Simulation summary

Compound & Case & Method & Remark & Segregation energy from a substitutional site in bulk Ru (negative if bound) (most stable site) [eV] \\
\hline
Cl at the (10-13)[1-210] symmetric tilt grain boundary of hcp Ru & one impurity atom per 0.67 nm² & RPBE & the same calculation in r2SCAN missed its lab check & -1.25 \\